Calculated properties

Formula	Functional	Remark	Result
InP–AlSb0.5625P0.4375 heterointerface, coherently strained to (001)-oriented InP	HSE06+SOC	the electron barrier from the first layer into the second and hole barrier from the first layer into the second missed their lab checks	conduction band lineup (AlSb0.5625P0.4375 measured from InP) 0.463 eV
Ga0.3125Al0.6875N–Al0.75In0.25N heterointerface, coherently strained to (0001)-oriented GaN	HSE06+SOC	the electron barrier from the first layer into the second missed its lab check	conduction band lineup (Al0.75In0.25N measured from Ga0.3125Al0.6875N) -0.796 eV
Ge0.59375Si0.40625–Sn0.09375Si0.90625 heterointerface, coherently strained to (001)-oriented Si0.5Ge0.5	HSE06+SOC	the electron barrier from the first layer into the second missed its lab check	conduction band lineup (Sn0.09375Si0.90625 measured from Ge0.59375Si0.40625) -0.265 eV
Al0.5In0.5P–Ge heterointerface, coherently strained to (110)-oriented Ge	HSE06+SOC	this method failed a lab check: barrier for electrons	conduction band lineup (Ge measured from Al0.5In0.5P) -0.189 eV
In0.875Ga0.125P0.6875Sb0.3125/In0.5625Ga0.4375As0.75Sb0.25 on GaSb(001)	HSE06+SOC	-	conduction band lineup (In0.5625Ga0.4375As0.75Sb0.25 measured from In0.875Ga0.125P0.6875Sb0.3125) -0.315 eV; theoretical band gap Eg of In0.875Ga0.125P0.6875Sb0.3125 0.561 eV
InSb0.3125P0.6875–AlSb heterointerface, coherently strained to (001)-oriented GaSb	HSE06+SOC	-	conduction band lineup (AlSb measured from InSb0.3125P0.6875) 0.962 eV; valence band lineup (InSb0.3125P0.6875 measured from AlSb) -0.079 eV; theoretical band gap Eg of InSb0.3125P0.6875 0.573 eV
GaSb–InSb0.3125As0.6875 heterointerface, coherently strained to (001)-oriented InAs	HSE06+SOC	-	conduction band lineup (InSb0.3125As0.6875 measured from GaSb) -0.752 eV; theoretical band gap Eg of InSb0.3125As0.6875 0.099 eV
Al0.375Ga0.625P0.4375Sb0.5625–In0.8125Al0.0625Ga0.125As0.375P0.625 heterointerface, coherently strained to (001)-oriented InP	HSE06+SOC	the electron barrier from the first layer into the second and hole barrier from the first layer into the second missed their lab checks	conduction band lineup (In0.8125Al0.0625Ga0.125As0.375P0.625 measured from Al0.375Ga0.625P0.4375Sb0.5625) -0.705 eV
GaSb–In0.0625Al0.9375P0.1875Sb0.8125 heterointerface, coherently strained to (110)-oriented GaSb	HSE06+SOC	the electron barrier from the first layer into the second and hole barrier from the first layer into the second missed their lab checks	conduction band lineup (In0.0625Al0.9375P0.1875Sb0.8125 measured from GaSb) 0.312 eV
In0.625Ga0.375As0.6875Sb0.3125–Ga0.0625Al0.9375Sb heterointerface, coherently strained to (001)-oriented InAs	HSE06+SOC	-	conduction band lineup (Ga0.0625Al0.9375Sb measured from In0.625Ga0.375As0.6875Sb0.3125) 1.114 eV; theoretical band gap Eg of In0.625Ga0.375As0.6875Sb0.3125 0.216 eV
Al0.6875Ga0.3125As0.4375Sb0.5625–Al0.625Ga0.375As0.8125Sb0.1875 heterointerface, coherently strained to (001)-oriented InP	HSE06+SOC	-	conduction band lineup (Al0.625Ga0.375As0.8125Sb0.1875 measured from Al0.6875Ga0.3125As0.4375Sb0.5625) -0.148 eV; theoretical band gap Eg of Al0.625Ga0.375As0.8125Sb0.1875 1.528 eV
Al0.9375In0.0625Sb–In0.0625Al0.1875Ga0.75As0.25Sb0.75 heterointerface, coherently strained to (001)-oriented GaSb	HSE06+SOC	-	conduction band lineup (In0.0625Al0.1875Ga0.75As0.25Sb0.75 measured from Al0.9375In0.0625Sb) -0.555 eV; theoretical band gap Eg of In0.0625Al0.1875Ga0.75As0.25Sb0.75 0.613 eV
Al0.5625In0.4375P–Al0.25Ga0.75As0.6875P0.3125 heterointerface, coherently strained to (001)-oriented In0.75Ga0.25P	HSE06+SOC	-	conduction band lineup (Al0.25Ga0.75As0.6875P0.3125 measured from Al0.5625In0.4375P) 0.070 eV
Al0.9375Ga0.0625As/In0.5Al0.5P on Al0.875Ga0.125As(001)	HSE06+SOC	-	conduction band lineup (In0.5Al0.5P measured from Al0.9375Ga0.0625As) 0.026 eV
GaN–In0.1875Al0.625Ga0.1875N heterointerface, coherently strained to (0001)-oriented GaN	HSE06+SOC	the electron barrier from the first layer into the second missed its lab check	conduction band lineup (In0.1875Al0.625Ga0.1875N measured from GaN) 0.108 eV
Al0.0625Ga0.9375P0.625Sb0.375–Ge heterointerface, coherently strained to (110)-oriented GaAs	HSE06+SOC	this method failed a lab check: barrier for electrons	conduction band lineup (Ge measured from Al0.0625Ga0.9375P0.625Sb0.375) -0.333 eV
InSb0.3125As0.6875–GaSb heterointerface, coherently strained to (001)-oriented GaSb	HSE06+SOC	-	conduction band lineup (GaSb measured from InSb0.3125As0.6875) 0.730 eV; theoretical band gap Eg of InSb0.3125As0.6875 0.097 eV
GaSb–In0.4375Al0.375Ga0.1875As0.4375Sb0.5625 heterointerface, coherently strained to (001)-oriented GaSb	HSE06+SOC	-	conduction band lineup (In0.4375Al0.375Ga0.1875As0.4375Sb0.5625 measured from GaSb) -0.086 eV
GaP0.0625As0.9375–Al0.5625In0.4375P heterointerface, coherently strained to (001)-oriented GaAs	HSE06+SOC	-	conduction band lineup (Al0.5625In0.4375P measured from GaP0.0625As0.9375) 0.119 eV
Cd0.4375Zn0.5625S–GaSb0.4375P0.5625 heterointerface, coherently strained to (110)-oriented GaAs	HSE06+SOC	this method failed a lab check: barrier for electrons	conduction band lineup (GaSb0.4375P0.5625 measured from Cd0.4375Zn0.5625S) 0.538 eV
GaAs–AlSb0.1875As0.8125 heterointerface, coherently strained to (001)-oriented AlP0.5625Sb0.4375	HSE06+SOC	-	conduction band lineup (AlSb0.1875As0.8125 measured from GaAs) 0.319 eV
Al0.5625In0.4375P–GaAs heterointerface, coherently strained to (001)-oriented GaAs	HSE06+SOC	-	conduction band lineup (GaAs measured from Al0.5625In0.4375P) -0.150 eV
In0.0625Ga0.9375P0.3125Sb0.6875–Hg0.1875Zn0.8125Se0.625Te0.375 heterointerface, coherently strained to (110)-oriented InP	HSE06+SOC	this method failed a lab check: barrier for electrons	conduction band lineup (Hg0.1875Zn0.8125Se0.625Te0.375 measured from In0.0625Ga0.9375P0.3125Sb0.6875) -0.353 eV